First-principles data

| formula | space group | case | method | remark | result |
|---|---|---|---|---|---|
| Nb2VSe2S4 | P3m1 | - | r2SCAN + spin-orbit coupling | - | magnetic anisotropy constant -1.36 MJ/m³; magnetic anisotropy energy -0.53 meV per magnetic atom |
| Na2CaP4O12 | P4/nbm | at 300 K | DFT-r2SCAN | - | four phonon percent of heat carrying phonons scattering 20 |
| Zr4Mn3Ir | P2/m | 193Ir Mössbauer spectrum | DFT-r2SCAN | - | quadrupole splitting (Ir) 0.56 mm/s; field gradient Vzz (Ir) 3.48 ×10²¹ V/m²; field gradient's asymmetry (Ir) 0.53 |
| EuMg3SiN4 | I41/a | - | r2SCAN+U | - | mean field temperature 37 K; Curie Weiss temperature 37 K; magnon bandwidth 5.1 meV; spin wave stiffness 5.1 meV Å²; exchange stiffness 0.13 pJ/m |
| AgCuAl2Te4 | I-4 | Mn on the Cu site, in the growth that favours it most | r2SCAN+rVV10 with HSE06 band edges | - | formation energy with Fermi level at valence band top (charge +1) -0.39 eV; formation energy with Fermi level at valence band top (charge 0) 1.37 eV |
| CdZn4Te4S | Imm2 | - | r2SCAN+rVV10 | - | rms displacement at 298 K (Cd, a) 0.131 Å; rms displacement at 298 K (Cd, b) 0.133 Å; rms displacement at 298 K (Cd, c) 0.126 Å; rms displacement at 298 K (Zn, a) 0.124 Å; rms displacement at 298 K (Zn, b) 0.121 Å; rms displacement at 298 K (Zn, c) 0.127 Å |
| ZnCr0.5V1.5O4 | I41/a | configurationally random alloy | r2SCAN+U | - | net spin moment 0.00 μB/atom; volume above Vegard's law 0.0 % |
| AgHg2Br6 | C2/c | - | r2SCAN+rVV10 | - | field gradient Vzz (Ag) 2.32 ×10²¹ V/m²; field gradient's asymmetry (Ag) 0.30; field gradient Vzz (Hg) -42.6 ×10²¹ V/m²; field gradient's asymmetry (Hg) 0.23; quadrupole coupling size (Hg) 398 MHz; highest NQR line (Hg) 201 MHz |
| Ta2O3(TeO3)2 | P21/c | vanadium on the Ta site, site 4e at 0.37 0.0 0.6, in the growth that favours it most | r2SCAN with HSE06 band edges | - | formation energy with Fermi level at valence band top (charge +1) -0.31 eV; formation energy with Fermi level at valence band top (charge 0) 0.67 eV |
| Bi4Te3Se3 | Cm | p-type conduction | r2SCAN + spin-orbit coupling | The undoped crystal's own electrons and holes change the coefficient by 10 μV/K or more up to 10¹⁸ per cm³ at 300 K, up to 10¹⁹ at 600 K and up to 10²⁰ at 900 K, and the second set's often at heavier doping and lower temperature too. Those values, of which some even have their sign reversed, hang on the gap, and on giving electrons and holes the same relaxation time. r2SCAN usually makes a gap too narrow. HSE06 gives these bands a gap of 0.21 eV | highest power factor over relaxation time (900 K) 46 ×10¹⁰ W/(m K² s) |
| Y2CoCu | Amm2 | - | DFT-r2SCAN | - | Curie Weiss temperature 384 K |
| UICl3 | C2/m | - | r2SCAN+rVV10 | - | net magnetic moment 0.00 μB/atom |